Calculated properties

Q: What does r²SCAN give for BP (F-43m) with 6.25% of the P atoms replaced by C (2.7×10²¹ cm⁻³) (ordered doping, neutral -43m-symmetry centers, lattice parameters constrained to those of the undoped r2SCAN crystal) (remark: not checked against measurements)?
A: The mean nearest-neighbor distance of C is 1.722 Å, the displacement of C from the lattice site is 0.00 Å and the mean nearest-neighbor distance of the replaced atom in the undoped host is 1.964 Å.